the reaction Rh(EtCp)(chd)* + O* → Rh(chd)* + cyclo[C(CH2CH3)(O)CHCHCHCH]* on Rh(111) precovered with 7.6 O per nm² (1.57 nm² cell, chd: 1,3-cyclohexadiene) was studied in optB88-vdW//rev-vdW-DF2 (remark: the same calculation in rev-vdW-DF2 missed its lab check on clean surfaces' barriers; the layer rearranges into a lower form than its reference; includes a transfer of charge that depends on the cell, and is probably overstated; the layer has a lower arrangement that the search missed; the layer rearranges into a higher form than its reference, and a lower one may exist; the search may have missed a lower arrangement of the layer; the path may rise further; only an estimate, as no saddle converged), where its ΔE‡ from the separately adsorbed reactants equals 1.72 eV.
the reaction AlH2* + CuI* → AlH2I* + Cu* on Al/Cu-terminated θ-CuAl2(101) was studied in rev-vdW-DF2 (remark: this method missed its lab check), where its ΔE‡ from the separately adsorbed reactants equals 0.24 eV.
Within rev-vdW-DF2, the reaction TiBr4* + H* → TiBr3* + HBr* on Al-terminated γ-TiAl(110) precovered with 8.8 H per nm² (1.37 nm² cell) (remark: this method missed its lab check on clean surfaces' barriers; the layer rearranges into a higher form than its reference, and a lower one may exist; the path's real top is probably higher; only an estimate, as no saddle converged) is found to have a ΔE‡ from the separately adsorbed reactants of 2.56 eV.
Within r2SCAN+rVV10//rev-vdW-DF2, the reaction Ir(cod)(Cp)* + O* → Ir(cod)* + cyclo[CH(O)CHCHCHCH]* on Ir(211) precovered with 7.7 O per nm² (1.82 nm² cell, cod: 1,5-cyclooctadiene) (remark: the same calculation in rev-vdW-DF2 missed its lab check on clean surfaces' barriers; the path may rise further; the barrier may be too low, as DFT didn't follow the whole path; only an estimate, as no saddle converged) is found to have a ΔE‡ from the separately adsorbed reactants of 1.54 eV.
Within RPBE//rev-vdW-DF2, the reaction MoHCp(CO)3* + O* → MoH(cyclo[CCHCHCHCH])(CO)3* + OH* on Mo(110) precovered with 11.4 O per nm² (1.75 nm² cell) (remark: a bond is so stretched that an adsorbate may be little more than its pieces; it may split as it lands; the layer rearranges into a lower form than its reference; the layer has a lower arrangement that the search missed; the barrier may be far too high, as the path may not begin at the reactant's lowest pose; the layer rearranges into a higher form than its reference, and a lower one may exist) is found to have a ΔE‡ from the separately adsorbed reactants of 2.79 eV.
Within RPBE//rev-vdW-DF2, the reaction H2* + F* → HF* + H* on Al/Ru-terminated RuAl(110) (remark: DFT didn't follow the whole path; the saddle is mainly another motion than the bond's breaking) is found to have a ΔE‡ from the separately adsorbed reactants of 0.77 eV.
the reaction Al(CH3)3Cl* + NiCl* → Al(CH3)2Cl* + Ni(CH3)Cl* on Al-terminated NiAl(100) was studied in r2SCAN+rVV10//rev-vdW-DF2 (remark: the same calculation in rev-vdW-DF2 missed its lab check; a bond is so stretched that an adsorbate may be little more than its pieces; the saddle has no imaginary mode on a rigid slab; close to its periodic image, so may depend on the cell's size), where its ΔE‡ from the separately adsorbed reactants equals 0.65 eV.
Within r2SCAN+rVV10//rev-vdW-DF2, the reaction Si3H8* + I* → SiH3SiH2SiH2* + HI* on Si-terminated HfSi(210) (axes b < c < a) (remark: the same calculation in rev-vdW-DF2 missed its lab check; an adsorbate has partly split) is found to have a ΔE‡ from the separately adsorbed reactants of 1.24 eV.
Within rev-vdW-DF2, the step WCl5* + Si* → WCl4* + SiCl* on Si-terminated tetragonal WSi2(112) at a pre-existing Si coverage of 14.5 per nm² (1.24 nm² cell) (remark: this method missed its lab check on clean surfaces' barriers; the barrier may be too high, as the path starts above the reactants' lowest state; the surface itself rearranges; the search may have missed a lower arrangement of the layer; the path may rise further; only an estimate, as no saddle converged; further bonds break past the saddle) is found to have a ΔE‡ from the separately adsorbed reactants of 1.67 eV.
the elementary step MoF5(ads) + H(ads) → MoF4(ads) + HF(ads) on tetragonal MoSi2(110) (Mo/Si termination) was studied in optB88-vdW//rev-vdW-DF2 (remark: the same calculation in rev-vdW-DF2 missed its lab check), where its ΔE‡ from the separately adsorbed reactants equals 1.55 eV.
Within RPBE//rev-vdW-DF2, the reaction Ru(C2H5)Cp(CO)2* + O* → Ru(C2H5)Cp(CO)* + CO2* on Ru(10-15) precovered with 5.9 O per nm² (1.69 nm² cell) (remark: the layer rearranges into a higher form than its reference, and a lower one may exist; the barrier may be far too high, as the path may not begin at the reactant's lowest pose; the search may have missed a lower arrangement of the layer; the barrier may be too low, as DFT didn't follow the whole path; DFT didn't follow the whole path) is found to have a ΔE‡ from the separately adsorbed reactants of 1.56 eV.
Within r2SCAN+rVV10//rev-vdW-DF2, the conversion of adsorbed Al(CH3)3 and adsorbed Ti(CH3)Cl3 into adsorbed Al(CH3)3Cl and adsorbed Ti(CH3)Cl2 on Al-terminated Al3Ti(110) (remark: the same calculation in rev-vdW-DF2 missed its lab check; the program warned about an electronic state; only an estimate, as no saddle converged; further bonds break past the saddle) is found to have a ΔE‡ from the separately adsorbed reactants of 1.50 eV.
Within optB88-vdW//rev-vdW-DF2, the surface step Ni(C2H5)Cl* + H* ⟶ NiCl* + C2H6* on Ni2Al3(10-11) terminated by Al (remark: the same calculation in rev-vdW-DF2 missed its lab check; the saddle is only one stage's, and another may be higher; DFT didn't follow the whole path) is found to have a ΔE‡ from the separately adsorbed reactants of 1.04 eV.
Within optB88-vdW//rev-vdW-DF2, the reaction NiCl* + H* → Ni* + HCl* on Ni/Si-terminated NiSi(010) (axes b < a < c) (remark: the same calculation in rev-vdW-DF2 missed its lab check; the surface itself rearranges) is found to have a ΔE‡ from the separately adsorbed reactants of 1.60 eV.
Within optB88-vdW//rev-vdW-DF2, the reaction ZrCp2Cl2* + H* → ZrCpCl2* + CpH* on Si-terminated ZrSi2(021) (axes c < a < b) (remark: the same calculation in rev-vdW-DF2 missed its lab check; the barrier may be far too high, as the path may not begin at the reactant's lowest pose; DFT didn't follow the whole path) is found to have a ΔE‡ from the separately adsorbed reactants of 1.54 eV.
the reaction AlCl* + H* → Al* + HCl* on Al/Cu-terminated η2-CuAl(001) (axes b < c < a) was studied in optB88-vdW//rev-vdW-DF2 (remark: the same calculation in rev-vdW-DF2 missed its lab check), where its ΔE‡ from the separately adsorbed reactants equals 1.92 eV.
Within RPBE//rev-vdW-DF2, the surface reaction MoO(NH2)Cl3(ads) + H(ads) → MoO(NH2)Cl2(ads) + HCl(ads) on Mo/N-terminated β-Mo2N(001) (remark: a much lower path may exist; the path's real top is probably higher; only an estimate, as no saddle converged) is found to have a ΔE‡ from the separately adsorbed reactants of 4.82 eV.